Computed values

Task: estimate the r2SCAN+U, with Eu²⁺ and U = 5 eV result for Eu2SiO4 (Fddd).
Answer: bottom of the unoccupied 4f states (r2SCAN+U) 12.7 eV and highest filled 4f level in r2SCAN+U 2.3 eV

Task: estimate the r2SCAN result for AgTaO3 (silver tantalate) (P-62m).
Answer: computed minimum vertical gap between the valence and conduction bands 2.67 eV

Q: What does HSE06 give for CsRbNaAs7 (P1)?
A: The computed band gap is 1.9 eV.

Task: estimate the r2SCAN result for LaAlF6 (Fm-3m).
Answer: net spin moment 0.0 Bohr magnetons per atom

Q: What does r2SCAN+rVV10 give for ThOsO4F4 (F-43m)?
A: The net spin moment is 0.0 Bohr magnetons per atom.

Task: estimate the rev-vdW-DF2 result for AgGaCl4 (silver tetrachlorogallate) (P-1).
Answer: V/N 27 A^3/atom

Q: What does r2SCAN+rVV10 give for BiMoI4Br2 (C2)?
A: The mass density is 4.05 g/cc and the cohesive energy Ec is 2.66 eV per atom.

Task: estimate the r2SCAN+U result for FeP2O7 (P21).
Answer: maximum on-site magnetic moment 4.03 μB, Js 0.00 T and energy gain of the FM state over the most stable alternative spin configuration -11 meV per magnetic atom